r2SCAN on HSE06 geometries run on wurtzite zinc(II) oxide [#186], Mo_Zn, charge +2, spin 1, about C3v symmetry, nucleus: Zn with 4 O at 1.93 to 2.05 Å, 3.36 Å from the atom with the most spin, mean of 6 alike (remark: the isotropic part lacks core polarization) finished: a_iso(⁶⁷Zn) = 2.34 MHz, axial hyperfine parameter b(⁶⁷Zn) (where A∥ = a + 2b) = 0.15 MHz